Calculated properties

crystal & system & theory & remark & intrinsic-atomic-orbital (IAO) charge of Hf (ground state) [e] \\
\hline
amorphous Al2O3 with an amorphous HfO2 overlayer & Hf atom (bonded to 5 O at 2.01 to 2.26 Å; 2.0 Å from the defect's centre; 2.1 Å into the amorphous HfO2 from the interface) at an O vacancy (charge +1; spin moment 1 μB; 3.1 Å into the amorphous HfO2 from the interface) in a stack & HSE06 & one small model of the interface & 1.38 \\